Simulation summary

crystal & symmetry & functional & result \\
\hline
CsAgVBr6 & C2 & r2SCAN+U+rVV10 & nearest neighbours (V–Br) 2.46 Å; nearest neighbours (Ag–Br) 2.61 Å; nearest neighbours (Cs–Br) 3.53 Å \\
BaAu10Sb & Pmmm & r2SCAN & electrons per atom (filled shells, Sb 5p) 3.4; band centre from the Fermi level (filled shells, Sb 5p) -2.47 eV \\
Y2RhCuAl4 & Amm2, #38 & r2SCAN & elastic constant (C11) 164 GPa; elastic constant (C12) 88.3 GPa; elastic constant (C13) 43.4 GPa; elastic constant (C22) 177 GPa; elastic constant (C23) 66.0 GPa; elastic constant (C33) 135 GPa \\
Sr2PbBiP & P21/m, #11 & r2SCAN+rVV10 shifted to the HSE06 gap & calculated onset above band gap 0.45 eV; onset of direct absorption at 10 per μm 1.08 eV; direct absorption at 589 nm 37 per μm; efficiency of an ideal solar cell 0.5 μm thick by direct absorption 7.7 % \\
La3Au2In3 & P-62m, #189 & r2SCAN & electrons per atom (filled shells, La 5d) 2.2; band centre from the Fermi level (filled shells, La 5d) -2.43 eV; electrons per atom (filled shells, La 4f) 0.2; band centre from the Fermi level (filled shells, La 4f) -1.82 eV; electrons per atom (filled shells, Au 5d) 9.5; band centre from the Fermi level (filled shells, Au 5d) -5.20 eV \\
TaNi2Cu & I4/mmm, #139 & r2SCAN & unscreened plasma energy of free electrons 2.63 eV; least unscreened plasma energy over polarisations 2.21 eV; lowest plasmon 15.28 eV; sunlight absorbed by an opaque piece 46 %; daylight through a 10 nm film 16 %; width of hyperbolic range 0.00 eV \\
Tb4MgIr & F-43m, #216 & r2SCAN & volume 27.0 Å³ per atom \\
ZrNbCu2Sn4 & P4mm, #99 & r2SCAN & resistivity times mean free path along worst axis 76.6 ×10⁻¹⁶ Ω m² \\
Zr3TaC4 & Cmmm, #65 & r2SCAN & colour CIELAB (L*) 69; colour CIELAB (a*) -2; colour CIELAB (b*) 0.00; colour CIELAB (C*) 2 \\
Ag2TeO4 & C2/c, #15 & r2SCAN & electrons per atom (filled shells, O 2p) 5.0; band centre from the valence band top (filled shells, O 2p) -3.85 eV \\
La4CoCu & P21/m & r2SCAN & nearest neighbours (La–Co) 2.44 Å; nearest neighbours (La–Cu) 2.91 Å \\
Ti7Al6 & R-3m, #166 & r2SCAN & bulk modulus 114 GPa \\